{"compound": "monoclinic Li2ScNpF8", "space_group": "C2", "method": "r2SCAN", "magnetic moment [μB per atom]": 0.33}